DFT results

According to r²SCAN+rVV10, (001)-oriented polar orthorhombic ZrO$_2$ (space group Pca2_1) between short-circuited titanium-terminated TiN(111) electrodes (8 cation planes thick, rock-salt TiN strained to fit the film, abrupt single-domain model, polarization counted from cubic fluorite, with 1 O removed for each outermost cation at its top interface, polarized toward the top interface) (remark: not checked against measurements; the film became distorted at an interface; includes any change in the interface's reconstruction) has a relative formation energy ΔE$_f$ (stoichiometric interface as zero, O$_2$ reservoir at 0 K, uncorrected) of 5.56 eV per O removed. According to r²SCAN+rVV10, (001)-oriented polar orthorhombic Hf$_{0.5}$Zr$_{0.5}$O$_2$ (space group Pca2_1) between short-circuited tantalum-terminated TaN(111) electrodes (8 cation planes thick, ordered alloy, rock-salt TaN strained to fit the film, abrupt single-domain model, polarization counted from cubic fluorite, with 1/2 O removed for each outermost cation at its top interface, polarized toward the top interface) (remark: not checked against measurements; an electrode reconstructed; an electrode reconstructed in the reference capacitor; includes any change in the interface's reconstruction) has a relative formation energy ΔE$_f$ (stoichiometric interface as zero, O$_2$ reservoir at 0 K, uncorrected) of 5.51 eV per O removed. According to spin-polarized r²SCAN+rVV10 on geometries relaxed without spin, (001)-oriented polar orthorhombic Hf$_{0.5}$Zr$_{0.5}$O$_2$ (space group Pca2_1) between short-circuited oxygen-terminated IrO$_2$(100) electrodes (8 cation planes thick, ordered alloy, rutile IrO2 strained to fit the film, abrupt single-domain model, polarization counted from cubic fluorite, with 1 O removed for each outermost cation at its top interface, polarized away from the top interface) (remark: not checked against measurements; an electrode reconstructed; the reference film became distorted at an interface; includes any change in the interface's reconstruction) has a relative formation energy ΔE$_f$ (stoichiometric interface as zero, O$_2$ reservoir at 0 K, uncorrected) of 3.13 eV per O removed. At the r²SCAN+rVV10 level, a shorted FeCAP made of (111)-oriented Pca21 HfO$_2$ and Ru(0001) electrodes (6 cation planes thick, hcp Ru strained to fit the film, abrupt single-domain model, polarization counted from cubic fluorite, with 1 O removed for each outermost cation at its top interface, polarized away from the top interface) (remark: not checked against measurements; includes any change in the interface's reconstruction) shows a relative formation energy ΔE$_f$ (stoichiometric interface as zero, O$_2$ reservoir at 0 K, uncorrected) of 4.26 eV per O removed.